Simulation summary

| Formula | Space group | Method | Remark | Energy of mixing from ZnAl2O4 and MgAl2O4 in the Fd-3m structure [meV/atom] |
|---|---|---|---|---|
| MgZnAl4O8 | F-43m | r2SCAN | doubtful: it includes the strain energy of another functional's geometry | -1.468 |